Simulation summary

Re migration by the vacancy mechanism in ZrB2 (P6/mmm) (on Zr's site, paired with a vacancy of Zr) was studied in DFT-r2SCAN (remark: not checked against measurements; activation energies built on it missed their lab check), where its in-plane migration barrier, (001) plane equals 5.70 eV, its upper-bound activation energy for migration in three dimensions equals 8.39 eV and its highest transition-state energy among the impurity hops, referenced to the ground-state impurity–vacancy complex equals 5.70 eV.